1. PdNi3 (space group Fm-3m): PBEsol volume 11.7 Å³ per atom
2. B2NP (space group P3m1): PBE elastic constant C13 55.28 GPa, elastic constant C33 643.7 GPa, elastic constant C44 166.6 GPa
3. zinc-blende BeS (space group F-43m, #216): r2SCAN+D4 Poisson's ratio (Hill average) 0.217, longitudinal speed of sound in a polycrystal 9.018 km/s, transverse speed of sound in a polycrystal 5.423 km/s, elastic Debye temperature 735.5 K
4. tetragonal Mn2 O1 Se1 (space group P-4m2, #115): rVV10+U largest spin moment on one atom 4.310 μB